First-principles data

Within r2SCAN, an interstitial O atom at the Σ11 (113)[1-10] symmetric tilt boundary of fluorite-structured NiSi2 (most stable interstitial site that displaces no host atom, one solute atom per 0.72 nm²) (remark: not checked against measurements; it's nearly two separate defects in one place) is found to have a solute segregation energy from a bulk interstitial position in NiSi2 (negative for binding) of -1.76 eV.